Pd8Y2Si3As2 in Cmce by r²SCAN => B0 138 GPa